Within r2SCAN meta-GGA, ruthenium metal (space group Fm-3m) (in compression along [110], other stresses relaxed) (remark: past the first instability in r2SCAN) is found to have a transverse strain along [001] at 16% compressive strain of 13.1 %.

Within r2SCAN meta-GGA, hafnium (space group P63/mmc) (in tension along [2-1-10], other stresses relaxed) is found to have a lateral strain normal to both the tensile axis and [0001] at 8.1% elongation of -3.1 %, a lateral strain normal to both the tensile axis and [0001] at 8.8% elongation of -3.4 % and a lateral strain normal to both the tensile axis and [0001] at 10% elongation of -4.0 %.

Within r2SCAN meta-GGA, CdSe (space group F-43m) (in tension along [100], other stresses relaxed) (remark: past the first instability in r2SCAN) is found to have a lateral strain normal to both the tensile axis and [010] at 42.5% elongation of -11.7 %, a lateral strain normal to both the tensile axis and [010] at 45% elongation of -12.2 %, a lateral strain normal to both the tensile axis and [010] at 47.5% elongation of -13.0 %, a lateral strain normal to both the tensile axis and [010] at 50% elongation of -13.9 % and a lateral strain normal to both the tensile axis and [010] at 52.5% elongation of -15.8 %.

tungsten carbide (space group P-6m2) (WC-type structure, in tension along [10-11], other stresses relaxed) was studied in r2SCAN meta-GGA, where its lateral strain normal to both the tensile axis and [-12-10] at 13.8% elongation equals -3.1 % and its lateral strain normal to both the tensile axis and [-12-10] at 15% elongation equals -3.7 %.

SiC (space group F-43m) (under a constant hydrostatic pressure of 8 GPa, in tension along [100], other stresses relaxed, stress and strain counted from the hydrostatic state) was studied in r2SCAN meta-GGA, where its transverse strain along [010] at 15% tensile strain equals -2.6 %, its transverse strain along [010] at 17.5% tensile strain equals -2.7 %, its transverse strain along [010] at 20% tensile strain equals -2.8 %, its transverse strain along [010] at 22.5% tensile strain equals -2.9 %, its transverse strain along [010] at 25% tensile strain equals -2.9 % and its transverse strain along [010] at 27.5% tensile strain equals -2.8 %.

boron arsenide (space group F-43m) (under a constant hydrostatic tension of 2 GPa, in tension along [111], other stresses relaxed, stress and strain counted from the hydrostatic state) was studied in r2SCAN meta-GGA, where its lateral strain normal to both the tensile axis and [1-10] at 1% elongation equals -0.1 %, its lateral strain normal to both the tensile axis and [1-10] at 2.5% elongation equals -0.2 %, its lateral strain normal to both the tensile axis and [1-10] at 5% elongation equals -0.3 %, its lateral strain normal to both the tensile axis and [1-10] at 7.5% elongation equals -0.4 %, its lateral strain normal to both the tensile axis and [1-10] at 10% elongation equals -0.5 % and its lateral strain normal to both the tensile axis and [1-10] at 12.5% elongation equals -0.5 %.

Within r2SCAN meta-GGA, platinum (space group Fm-3m) (in tension along [100], other stresses relaxed) (remark: a lower, probably false magnetic state was set aside; past the first instability in r2SCAN) is found to have a lateral strain normal to both the tensile axis and [010] at 7.5% elongation of -2.7 %, a lateral strain normal to both the tensile axis and [010] at 10% elongation of -3.3 %, a lateral strain normal to both the tensile axis and [010] at 12.5% elongation of -3.9 %, a lateral strain normal to both the tensile axis and [010] at 15% elongation of -4.4 %, a lateral strain normal to both the tensile axis and [010] at 17.5% elongation of -4.8 % and a lateral strain normal to both the tensile axis and [010] at 20% elongation of -5.2 %.

tungsten diselenide (space group P63/mmc) (2H polytype, in tension along [10-10], other stresses relaxed) was studied in r2SCAN+rVV10, where its transverse strain along [-12-10] at 15% tensile strain equals -2.5 %, its transverse strain along [-12-10] at 17.5% tensile strain equals -2.9 %, its transverse strain along [-12-10] at 20% tensile strain equals -3.3 %, its transverse strain along [-12-10] at 22.5% tensile strain equals -3.6 %, its transverse strain along [-12-10] at 25% tensile strain equals -4.1 % and its transverse strain along [-12-10] at 27.5% tensile strain equals -4.3 %.